First-principles data

| Formula | System | Functional | Remark | Result |
|---|---|---|---|---|
| gaseous Mo(CNMe) | name: (methyl isocyanide)molybdenum | ωB97M-V without VV10//ωB97X-D3(BJ) | a ground state's spin is unsure | molecular dipole moment 2.84 D |
| gaseous Ti(MeCp)(OMe)3 | - | PBE0-D3(BJ) | - | dipole moment μ 0.92 D; HOMO level -6.73 eV; calculated ε<sub>LUMO</sub> − ε<sub>HOMO</sub> 6.04 eV; zero-point correction 623.2 kJ/mol; standard molar entropy at 298 K 553 J/(mol K); harmonic wavenumber of the strongest infrared band 1194 cm⁻¹ |
| free pair of neutral lithium and argon atoms | for the lowest state found, signed by the polarity of the argon end | scalar-relativistic r2SCAN | - | electric dipole moment at an internuclear distance of 3.25 Å 1.07 D |
| gaseous Hf(GeH3)(NMe2)3 | - | PBE0-D3(BJ) | - | dipole moment μ 4.17 D; HOMO level -6.35 eV; calculated ε<sub>LUMO</sub> − ε<sub>HOMO</sub> 5.92 eV; zero-point correction 699.9 kJ/mol; standard molar entropy at 298 K 597 J/(mol K); harmonic wavenumber of the strongest infrared band 2050 cm⁻¹ |
| an isolated pair of neutral Ar and Sb atoms | lowest electronic state found, positive if the Sb end is positive | scalar-relativistic r2SCAN | - | electric dipole moment at an internuclear distance of 1.2 Å -4.70 D; electric dipole moment at an internuclear distance of 1.3 Å -4.89 D; electric dipole moment at an internuclear distance of 1.4 Å -4.89 D; electric dipole moment at an internuclear distance of 1.5 Å -4.78 D; electric dipole moment at an internuclear distance of 1.6 Å -4.60 D; electric dipole moment at an internuclear distance of 1.8 Å -4.11 D |
| gaseous Ru(OMe)3 | name: trimethoxoruthenium | ωB97M-V without VV10//ωB97X-D3(BJ) | - | molecular dipole moment 1.14 D |
| gaseous IrHCl2 | - | PBE0-D3(BJ) | - | dipole moment μ 0.19 D; HOMO level -7.57 eV; calculated ε<sub>LUMO</sub> − ε<sub>HOMO</sub> 2.95 eV; zero-point correction 24.2 kJ/mol; standard molar entropy at 298 K 320 J/(mol K); harmonic wavenumber of the strongest infrared band 426 cm⁻¹ |
| gaseous Co(dmp)2 | dmp: 3-dimethylaminopropyl | PBE0-D3(BJ) | a ground state's spin is unsure | dipole moment μ 0.10 D; HOMO level -4.67 eV; calculated ε<sub>LUMO</sub> − ε<sub>HOMO</sub> 4.45 eV; zero-point correction 884.2 kJ/mol; standard molar entropy at 298 K 506 J/(mol K); harmonic wavenumber of the strongest infrared band 3013 cm⁻¹ |
| gaseous IrO2H | name: hydridodioxoiridium | ωB97M-V without VV10//ωB97X-D3(BJ) | - | molecular dipole moment 0.66 D |
| free pair of neutral oxygen and iodine atoms | for the lowest state found, signed by the polarity of the iodine end | scalar-relativistic r2SCAN | - | electric dipole moment at an internuclear distance of 0.5 Å 2.39 D; electric dipole moment at an internuclear distance of 0.6 Å 1.36 D; electric dipole moment at an internuclear distance of 0.7 Å -3.33 D; electric dipole moment at an internuclear distance of 0.8 Å -3.18 D; electric dipole moment at an internuclear distance of 0.9 Å -2.49 D; electric dipole moment at an internuclear distance of 1 Å -1.45 D |
| gaseous Ti(cyclo[NSiH2NHSiH2])(N(CH3)2)3 | - | ωB97X-D3(BJ) | - | molecular dipole moment 1.00 D |
| gaseous GeF4(PMe3) | name: tetrafluoro(trimethylphosphine)germanium | ωB97M-V without VV10//ωB97X-D3(BJ) | - | molecular dipole moment 8.54 D |